Simulation summary

We ran rev-vdW-DF2 on HCHO adsorbed on I-precovered Mo(110) with 6.2 I atoms per nm² (simulation cell of 1.12 nm² in the surface plane) and found that its net Bader charge on the adsorbate is -0.88 e, its work function change on adsorption is -0.05 eV and its highest harmonic wavenumber of the adsorbate is 3062 cm-1.

When CH$_3$C(CH$_2$)(CH$_3$)N adsorbed on the Si-terminated TaSi$_2$(10$\bar{1}$2) surface precovered with 15.7 Si atoms/nm² (simulation cell of 1.53 nm² in the surface plane) is calculated with rev-vdW-DF2 (remark: the layer rearranges into a lower form than its reference; the layer has a lower arrangement that the search missed; the layer is metastable), the net Bader charge on the adsorbate is -2.06 e, the work function change on adsorption is -0.36 eV and the highest harmonic wavenumber of the adsorbate is 3018 cm-1.

We ran rev-vdW-DF2 on BH$_3$/Ru(10$\bar{1}$5) with 1.8 acac nm⁻² preadsorbed (1.69 nm² cell, acac: acetylacetonate) and found that its net Bader charge on the adsorbate is -0.34 e, its work function change on adsorption is -0.01 eV and its highest harmonic wavenumber of the adsorbate is 2041 cm-1.

When HCOOH adsorbed on Rh(211) with a precoverage of 2.8 CH$_2$CHCH$_2$ nm⁻² (simulation cell of 1.07 nm² in the surface plane) is calculated with rev-vdW-DF2, the net Bader charge on the adsorbate is -0.06 e, the work function change on adsorption is -0.35 eV and the highest harmonic wavenumber of the adsorbate is 2990 cm-1.

When BH$_2$/Ir(111) with 1.9 acac nm⁻² preadsorbed (1.61 nm² cell, acac: acetylacetonate) is calculated with rev-vdW-DF2, the net Bader charge on the adsorbate is 0.10 e, the work function change on adsorption is -0.04 eV and the highest harmonic wavenumber of the adsorbate is 1804 cm-1.